First-principles data

[sX-LDA] KRbU2O6 (Fm-3m, No. 225), +3% axial strain in the [111] direction: calculated bandgap = 3.39 eV
[BEEF-vdW] Ti6Co5Cu (Immm, No. 71): calculated bandgap = 0.00 eV
[PBEsol] V3MoCo3Al (P-6m2, No. 187), in the Ti3MoCo3Al lattice: calculated bandgap = 0.00 eV
[GAM] CaCdCu4O6 (Pmm2, No. 25), in the SrCaCu4O6 lattice: calculated bandgap = 0.00 eV
[MS-PBEl] BaHfPd2Sb2 (P-3m1, No. 164): calculated bandgap = 0.00 eV
[r2SCAN] TaW5Mo (Fmm2, No. 42), -4.5% biaxial strain parallel to (001), zero out-of-plane strain: calculated bandgap = 0.00 eV
[optPBE-vdW] LaOsSbO6 (P312): calculated bandgap = 0.34 eV
[r2SCAN] In8Pb2AsP3 (Pm, No. 6): calculated bandgap = 0.00 eV
[HISS+SOC] WCo3Si5 (I-4m2, No. 119), +1.6% biaxial strain parallel to (001), zero out-of-plane strain: calculated bandgap = 0.00 eV
[PBEsol] Sc3Co2Al4 (P-6), spins alternating (0001) planes: calculated bandgap = 0.00 eV
[MS1] Ir4MgZnHf2 (I4/mmm), on the lattice of Ir4MgZnAl2: calculated bandgap = 0.00 eV
[HISS] Fe3Sn (P63/mmc, No. 194), +1% strain along [1-100], no Poisson relaxation: calculated bandgap = 0.00 eV